GaF₃ in the amorphous phase, reaction Ga* + 3 F* + SiCl4(g) → Ga vacancy + GaF2Cl(g) + SiFCl3(g) at a top Ga atom (originally bonded to 5 F), 1.39 nm^2 surface supercell
functional: ωB97M-V//r²SCAN+rVV10
remark: r2SCAN+rVV10 missed its lab check on which materials etch; one site of one small amorphous model
overall reaction energy, normalized per atom removed: 2.03 eV

bulk HfF4 [C2/c], etch reaction HfF4(s) + 3 Hhfac(g) → HfF(hfac)3(g) + 3 HF(g)
functional: rev-vdW-DF2//r²SCAN+rVV10
remark: only r2SCAN+rVV10 has a lab check's verdict
overall reaction energy, normalized per atom removed: 1.72 eV

bulk ScF3 [Pm-3m], etch reaction ScF3(s) + 3 HCOOH(g) → Sc(HCOO)3(g) + 3 HF(g)
functional: r²SCAN+rVV10
overall reaction energy, normalized per atom removed: 3.38 eV

periodic bulk crystal of NiCl₂ [R-3m], etch reaction NiCl2(s) + 2 H2(g) → NiH2(g) + 2 HCl(g)
functional: r²SCAN+rVV10
remark: another spin state is close in energy
overall reaction energy, normalized per atom removed: 5.70 eV

(101̄4)-oriented CoCl₂ surface, reaction Co* + 2 Cl* + 2 CH3OH(g) → Co vacancy + Co(OCH3)2(g) + 2 HCl(g) at a top Co atom (originally bonded to 5 Cl), 1.49 nm^2 surface supercell
functional: RPBE//r²SCAN+rVV10
remark: r2SCAN+rVV10 missed its lab check on which materials etch
overall reaction energy, normalized per atom removed: 2.27 eV

non-crystalline HfO₂ with 6.7 F atoms per square nanometre, reaction Hf* + 4 F* + 2 PMe3(g) → Hf vacancy + HfF4(PMe3)2(g) at a top Hf atom (originally bonded to 5 F and 1 O), 1.19 nm^2 surface supercell
functional: ωB97M-V//r²SCAN+rVV10
remark: not checked against measurements; one patch of a glass that a learned potential made; the surface is metastable, as it has a lower form
overall reaction energy, normalized per atom removed: 2.80 eV

F-covered bixbyite In₂O₃(111) with 3.4 F atoms per nm², reaction In* + 3 F* + Hhfac(g) → In vacancy + InF2(hfac)(g) + HF(g) at a top In atom (originally bonded to 3 O and 3 F), 1.78 nm^2 surface supercell
functional: rev-vdW-DF2//r²SCAN+rVV10
remark: r2SCAN+rVV10 missed its lab check on which materials etch
overall reaction energy, normalized per atom removed: 4.89 eV

HfF₄ in the amorphous phase, reaction Hf* + 4 F* + 2 H2(g) → Hf vacancy + HfH2F2(g) + 2 HF(g) at a top Hf atom (originally bonded to 6 F), 1.39 nm^2 surface supercell
functional: r²SCAN+rVV10
remark: this method missed its lab check on which materials etch; one site of one small amorphous model
overall reaction energy, normalized per atom removed: 7.50 eV

β-ZrF₄ (100) surface, reaction Zr* + 4 F* + PMe3(g) → Zr vacancy + ZrF4(PMe3)(g) at a top Zr atom (originally bonded to 6 F), 1.54 nm^2 surface supercell
functional: RPBE//r²SCAN+rVV10
remark: not checked against measurements
overall reaction energy, normalized per atom removed: 0.13 eV

(011̄2) surface of α-AlF₃ at its pentacoordinate site, reaction Al* + 3 F* + 2 NH3(g) → Al vacancy + AlF3(NH3)2(g) at a top Al atom (originally bonded to 5 F), 1.92 nm^2 surface supercell
functional: r²SCAN+rVV10
remark: not checked against measurements
overall reaction energy, normalized per atom removed: 2.85 eV

fluorinated rutile SnO₂(110) (9.3 F/nm²), reaction Sn* + 4 F* + HCl(g) → Sn vacancy + SnF3Cl(g) + HF(g) at a top Sn atom (originally bonded to 5 O and 1 F), 1.29 nm^2 surface supercell
functional: r²SCAN+rVV10
remark: this method missed its lab check on which materials etch; sensitive to the slab's thickness
overall reaction energy, normalized per atom removed: 5.54 eV

(001)-oriented SnF₄ surface, reaction Sn* + 4 F* + PMe3(g) → Sn vacancy + SnF4(PMe3)(g) at a top Sn atom (originally bonded to 6 F), 1.65 nm^2 surface supercell
functional: RPBE//r²SCAN+rVV10
remark: not checked against measurements
overall reaction energy, normalized per atom removed: 0.39 eV

surface-fluorinated α-Al₂O₃(0001), 15.3 F nm⁻², reaction Al* + 3 F* + HCl(g) → Al vacancy + AlF2Cl(g) + HF(g) at a top Al atom (originally bonded to 3 O and 3 F), 1.37 nm^2 surface supercell
functional: HSE06-D3(BJ)//r²SCAN+rVV10
remark: r2SCAN+rVV10 missed its lab check on which materials etch
overall reaction energy, normalized per atom removed: 4.76 eV

fluorinated m-HfO₂(1̄11) with 18.3 F/nm², reaction Hf* + 4 F* + 2 Hhfac(g) → Hf vacancy + HfF2(hfac)2(g) + 2 HF(g) at a top Hf atom (originally bonded to already come out onto the surface, 6.3 Å from its site, and has 6 F), after surface restructuring, in a cell of 1.31 nm²
functional: rev-vdW-DF2//r²SCAN+rVV10
remark: r2SCAN+rVV10 missed its lab check on which materials etch; the surface has many rebuilt forms, and lower ones may exist; the surface is metastable, as it has a lower form
overall reaction energy, normalized per atom removed: 1.95 eV

periodic bulk crystal of ZnCl₂ [Pna21], etch reaction ZnCl2(s) + THF(g) → ZnCl2(THF)(g)
functional: r²SCAN+rVV10
overall reaction energy, normalized per atom removed: 0.75 eV

bulk InF3 [R-3c], etch reaction InF3(s) + 2 Hhfac(g) → InF(hfac)2(g) + 2 HF(g)
functional: rev-vdW-DF2//r²SCAN+rVV10
remark: only r2SCAN+rVV10 has a lab check's verdict
overall reaction energy, normalized per atom removed: 1.89 eV

F-terminated β-Ga₂O₃(010) (11.6 F/nm²), reaction Ga* + 3 F* + PEt3(g) → Ga vacancy + GaF3(PEt3)(g) at a top Ga atom (originally bonded to 3 F and 2 O), 1.37 nm^2 surface supercell
functional: r²SCAN+rVV10
remark: not checked against measurements; the surface is metastable, as it has a lower form
overall reaction energy, normalized per atom removed: 2.97 eV

bulk MnCl2 [R-3m], etch reaction MnCl2(s) + 2 Hhfac(g) → Mn(hfac)2(g) + 2 HCl(g)
functional: HSE06-D3(BJ)//r²SCAN+rVV10
remark: only r2SCAN+rVV10 has a lab check's verdict
overall reaction energy, normalized per atom removed: 2.03 eV

periodic bulk crystal of LaF₃ [P-3c1], etch reaction LaF3(s) + Hdmae(g) → LaF2(dmae)(g) + HF(g) (dmae = 2-dimethylaminoethoxide)
functional: HSE06-D3(BJ)//r²SCAN+rVV10
remark: only r2SCAN+rVV10 has a lab check's verdict
overall reaction energy, normalized per atom removed: 4.43 eV

(0001) surface of ruthenium with one adatom, reaction Ru* + 4 CO(g) → Ru(CO)4(g) at the added Ru atom (originally bonded to 3 Ru), 1.57 nm^2 surface supercell
functional: RPBE//r²SCAN+rVV10
remark: not checked against measurements; its electronic state is in doubt
overall reaction energy, normalized per atom removed: -3.62 eV

bulk MgCl2 [R-3m], etch reaction MgCl2(s) + NH3(g) → MgCl2(NH3)(g)
functional: ωB97M-V//r²SCAN+rVV10
remark: only r2SCAN+rVV10 has a lab check's verdict
overall reaction energy, normalized per atom removed: 1.43 eV

periodic bulk crystal of ZnF₂ [P42/mnm], etch reaction ZnF2(s) + C2H6(g) → ZnF(C2H5)(g) + HF(g)
functional: rev-vdW-DF2//r²SCAN+rVV10
remark: only r2SCAN+rVV10 has a lab check's verdict
overall reaction energy, normalized per atom removed: 2.80 eV

fluorinated wurtzite ZnO (101̄0) surface with an F coverage of 11.9 nm⁻², reaction Zn* + 2 F* + CF3COOH(g) → Zn vacancy + ZnF(CF3COO)(g) + HF(g) at a top Zn atom (originally bonded to 4 F and 1 O), 1.34 nm^2 surface supercell
functional: HSE06-D3(BJ)//r²SCAN+rVV10
remark: r2SCAN+rVV10 missed its lab check on which materials etch; the surface is metastable, as it has a lower form
overall reaction energy, normalized per atom removed: 2.46 eV